With PBEsol, we obtain for In2Au3Pr [No. 194] a formation energy of -0.54 eV/atom.
With r2SCAN+U, we obtain for FeTeO3 [No. 62] a formation energy of -1.32 eV/atom.
With r2SCAN, we obtain for YCaTe2 [No. 123] a formation energy of -1.71 eV/atom.
With HSE06+D3, we obtain for Sc2TeSe2 [No. 71] a formation energy of -1.76 eV/atom.
With r2SCAN+U, we obtain for V3Bi5O15 [No. 1] a formation energy of -1.90 eV/atom.
Calculations on Ag3SbSe2S2 [Pmn21] with r2SCAN+rVV10 yield a formation energy of -0.14 eV/atom.
With r2SCAN, we obtain for HgCdI4 [P2/m] a formation energy of -0.51 eV/atom.
Calculations on Cu3BaS3 [No. 223] with r2SCAN yield a formation energy of -0.91 eV/atom.
With PBEsol, we obtain for MgRh3Zn2 [P-3m1] a formation energy of -0.38 eV/atom.
With r2SCAN, we obtain for Ti4C2ON [R-3m] a formation energy of -1.72 eV/atom.
With PBEsol, we obtain for GaCu32Li16Ge3Si12 [No. 229] a formation energy of -0.24 eV/atom.
Calculations on GeSi2Sb [R-3m] with r2SCAN+D4 yield a formation energy of 0.07 eV/atom.
Calculations on Li2Ge2TeSe2 [No. 166] with r2SCAN+rVV10 yield a formation energy of -0.60 eV/atom.
With r2SCAN, we obtain for GeSiBr [No. 194] a formation energy of -0.33 eV/atom.
Calculations on CrPdAgO4 [No. 91] with r2SCAN+U yield a formation energy of -1.16 eV/atom.
With r2SCAN, we obtain for brannerite-type MgV2O6 [C2/m] a formation energy of -2.68 eV/atom. As measured, MgV2O6 (C2/m) has a formation enthalpy of -526.19 kcal/mol (298 K).
With r2SCAN, we obtain for Lu2NiP2 [P-4m2] a formation energy of -1.37 eV/atom.
Calculations on ReRuB4 [P-6m2] with r2SCAN yield a formation energy of -0.40 eV/atom.
With r2SCAN+U+rVV10, we obtain for Ti2NaBrCl8 [No. 4] a formation energy of -1.73 eV/atom.
With r2SCAN+rVV10, we obtain for K4CuIn5Se10 [Cc] a formation energy of -0.95 eV/atom.
Calculations on Zn2NiMgGe [No. 129] with PBEsol yield a formation energy of -0.17 eV/atom.
With r2SCAN, we obtain for Fe2GeS4 [P-42m] a formation energy of -0.50 eV/atom.
With PBEsol, we obtain for Tc6GeSi [No. 123] a formation energy of -0.17 eV/atom.
Calculations on MgSb2 [No. 98] with r2SCANh yield a formation energy of -0.28 eV/atom.
With HSE06, we obtain for La2BaGeSe2 [No. 164] a formation energy of -1.84 eV/atom.
With r2SCAN, we obtain for Rh3SmO6 [No. 12] a formation energy of -1.59 eV/atom.
With r2SCAN+rVV10, we obtain for HgGa2S2 [R-3m] a formation energy of -0.55 eV/atom.
With r2SCAN, we obtain for LiAlGe [P4/nmm] a formation energy of -0.28 eV/atom.
Calculations on Cu2LiCsSe3 [No. 131] with r2SCAN yield a formation energy of -0.74 eV/atom.
Calculations on PtK2H4 [No. 123] with r2SCAN yield a formation energy of -0.48 eV/atom.
With r2SCAN+rVV10, we obtain for GeSe (germanium selenide) [No. 36] a formation energy of -0.18 eV/atom. Experiment gives GeSe (Pnma) a formation enthalpy of -50.3 kJ/mol (298.15 K, fluorine combustion calorimetry).
Calculations on LiCa2Ni3H9 [P-3m1] with PBEsol yield a formation energy of -0.48 eV/atom.